Simulation summary

formula, symmetry, case, theory, remark, result
TiNb2, Cmcm, -, GGA-PBEsol, -, volume 17.1 Å³/atom
Al3BN2P2, P-4m2, -, HISS, -, mean electron mass 0.36 m_e
Lu3GaInN5, Imm2, -, PET-OMat-S+D3(BJ) (machine-learned potential), -, energy of formation -1.22 eV/atom
Y2AsO2, I4/mmm, -, r2SCAN meta-GGA, -, density of states within about 0.4 eV of the Fermi level 0.175 states/eV per atom; highest zone-centre vibration of the computed cell 640.1 cm⁻¹
YNi2Ga, R-3m, -, r²SCAN-L, -, volume 16.5 Å³/atom
MgInGa4Se8, F-43m, -, HSE06 hybrid DFT, -, calculated band gap 0.00 eV
AuPbAs, P3m1, -, r²SCAN+rVV10, doubtful, mean Fermi velocity 9.889 10⁵ m/s
Co2HfSi2, I4/mmm, under biaxial strain of -2% in the (110) plane, HISS, -, "density of states within about 0.2 eV of the Fermi level 0.254 states/eV per atom; energy relative to the unstrained cell 16.75 meV/atom; mean in-plane stress, positive in tension -10.80 GPa"
Ir2Si, Fm-3m, -, MACE-MPA-0 (machine-learned potential), -, longitudinal speed of sound in a polycrystal 4.816 km/s; transverse speed of sound in a polycrystal 2.487 km/s; elastic Debye temperature 335.6 K
Mg2Zn2S3Te, Amm2, uniaxial strain ∥ [010]: -3.6%, HSE06 hybrid DFT, -, volume 23.3 Å³/atom
Ta2NbWS6, R3, -, GGA-PBEsol, -, density of states within about 0.2 eV of the Fermi level 0.549 states/eV per atom; shear modulus (Hill average) 60.64 GPa; Young's modulus (Hill average) 160.9 GPa; elastic constant C11 183.5 GPa; elastic constant C12 121.3 GPa; elastic constant C13 138.8 GPa
TiWTaC3, Imm2, -, SevenNet-l3i5 (machine-learned potential), -, bulk modulus 308 GPa